1. La2TaPt4Si3 [P-4m2]: vdW-DF3-opt2 density of states N(E) averaged over approximately E_F ± 0.2 eV 0.597 states/eV per atom
2. Au [R-3m]: WC density of states N(E) averaged over approximately E_F ± 0.2 eV 0.296 states/eV per atom, mean Fermi speed 12.64 10⁵ m/s
3. MnN2Se2 [P-3m1], -1.5% isotropic strain within the (0001) plane: HSE06 density of states N(E) averaged over approximately E_F ± 0.2 eV 0.116 states/eV per atom, spin polarization P close to the Fermi level 99.51 %, maximum site-projected spin moment 3.646 Bohr magnetons
4. Ta5Ru [Cmmm], shear strain of +1.5% between the [010] and [100] directions: PBEsol density of states N(E) averaged over approximately E_F ± 0.2 eV 0.748 states/eV per atom, ΔE vs. the undeformed cell 0.834 meV atom⁻¹, shear component of the stress tensor 1.113 GPa